Computed values

hexagonal WSi2 (P6222), +0.5% uniaxial strain along [1-100] / HSE06 hybrid DFT / calculated E<sub>g</sub> 0.45 eV [lab value: WSi2 (hexagonal, P6222): band gap = 0.4 eV (film, thermal gap from intrinsic region above 800 K, metastable phase, sheet resistivity vs temperature)]
MgCu2Cd (Fm-3m) / DFT (PBEsol) (remark: without LO-TO splitting) / highest optical phonon frequency at Γ 255 1/cm
Cs<sub>3</sub>TaS<sub>2</sub>Se<sub>2</sub> (#42), -2% equibiaxial strain in (001) / r2SCAN meta-GGA / average volume per atom 38.4 Å³/atom
Ti<sub>4</sub>Mo (#12) / PET-OMAD-S (machine-learned potential) / minimum optical phonon frequency ω<sub>min</sub> at the Γ point (imaginary modes negative) 107.9 1/cm
LuTi<sub>2</sub>Al<sub>3</sub>Ga (#42) / HSE06 hybrid DFT / calculated E<sub>g</sub> 0.00 eV
SrPbO<sub>3</sub> (#148) / DFT (PBEsol) (remark: doubtful) / hole effective mass (harmonic mean over directions) 2.081 m_0
HfNbTiN3 (P312) / HSE06 hybrid DFT (remark: without LO-TO splitting) / highest optical phonon frequency at Γ 599 1/cm
InVO4 (Cmcm), +2.25% shear strain between [010] and [001] / GW (G0W0@r²SCAN) / calculated E<sub>g</sub>^dir 5.480 eV